Calculated properties

formula & symmetry & system & method & remark & result \\
\hline
amorphous multicomponent oxide with In, Ga and Zn cations in a mole ratio of 1:3:2 & - & O atom (bonded to 2 Ga and 1 Zn; 3.97 Å from the defect) at an O vacancy holding one H (charge -1; as H on metal; the missing O was bonded to 3 Ga and 1 Zn; nearest metals Ga at 2.0 Å, Ga at 2.2 Å, Ga at 2.4 Å, Zn at 2.4 Å and Ga at 3.0 Å) & LAK on r2SCAN geometries & such values missed their lab check; a learned potential made the glass; it may ionize in a larger cell; metals trap two of the electrons, and in HSE06 such forms are almost never as stable as charge +1; includes a lasting rearrangement of the glass & ¹⁷O quadrupole coupling C_Q (eQV_zz/h) 4.83 MHz \\
gaseous AlCl(SH)⁺ & - & singlet, cation of: chloro(sulfanyl)aluminium & ωB97X-D3(BJ) & - & Hirshfeld charge q(Al) 0.88 e; Hirshfeld charge q(Cl) -0.01 e; net Hirshfeld charge on the hydrosulfide ligand 0.13 e \\
non-crystalline SiCN hydrogenated to 39 at.% H (cell formula Si36N22C28H54) & - & reaction Si-H + CH3OH → Si-OCH3 + H2 of one molecule with one Si-H bond, lowest found in a search over such bonds & rev-vdW-DF2 on r2SCAN+rVV10 geometries & the same calculation in r2SCAN+rVV10 missed its lab check on reaction energies; the glass is a bond-switching model & E(reacted glass) + E(gas-phase by-product) − E(pristine glass) − E(gas-phase reactant) -1.21 eV \\
W2C & P-31m & W migration by the vacancy mechanism, self-diffusion, rich limits set by the pure elements or spontaneous vacancies, ignoring other compounds & r2SCAN & this method missed its lab check; diffusion in real samples may be far faster & diffusion activation energy at the equilibrium vacancy concentration under W-rich conditions 4.10 eV; diffusion activation energy at the equilibrium vacancy concentration under C-rich conditions 4.06 eV \\